Calculated properties

crystal, symmetry, case, functional, remark, result, measured
In3Ga, I4/mmm, -, r2SCAN meta-GGA, -, cell volume per atom 24.2 A^3/atom, -
Li2AlIrO4, P2/m, -, vdW-DF-cx, -, cell volume per atom 9.1 A^3/atom, -
C, "Fd-3m, #227", shear strain of +2.25% between the [001] and [110] directions, evGW0@r²SCAN, -, calculated smallest direct gap 7.261 eV, "unstrained C (diamond, Fd-3m): smallest direct gap 7.3 eV (Γ25'v to Γ15c)"
LaZnSi, I41md, -, HISS, -, bulk modulus B 83 GPa, -
Li2RhGa, "F-43m, #216", -, HISS, -, DOS within ~0.2 eV of EF 0.267 states/eV per atom; mean Fermi speed 9.668 10⁵ m/s, -
BaAg2SiS4, I222, -, DFT (PBEsol), without LO-TO splitting, highest-frequency Γ mode without LO–TO splitting 507 1/cm, -
Ta2RhRu, "P4/mmm, #123", -, DFT (PBEsol), -, C33 393.1 GPa; C44 74.58 GPa; unscreened plasma energy averaged over polarisation directions 6.274 eV; ab-plane unscreened plasma frequency 6.650 eV; c-axis Drude plasma frequency 5.447 eV; direction-averaged ρλ 6.570 10⁻¹⁶ Ω m², -
PtRhCu10, "C2/m, #12", -, r2SCAN meta-GGA, -, ΔEf -0.04 eV/atom, -
CaLaIrIn, "Amm2, #38", -, r2SCAN meta-GGA, -, cell volume per atom 27.0 A^3/atom, -
spinel MgV2O4, Fd-3m, +3% biaxial strain in the (001) plane, LDA (VWN), not the ground state, magnetization M 0.52 Bohr magnetons per atom, -
SrHfCu4Al2, "P-6m2, #187", lattice fixed to that of CaHfCu4Al2, DFT (PBEsol), -, resistivity ρ at 300 K 25.8 μΩ·cm, -
Al3NAs2, "P3m1, #156", -, r2SCAN meta-GGA, -, D_calc 3.694 g cm⁻³; avg. NN distance rNN 2.175 angstrom; unit-cell parameter a 3.717 angstrom; c-axis lattice parameter 9.198 angstrom; mean distance between the Al site and its first-shell neighbors 2.267 angstrom, -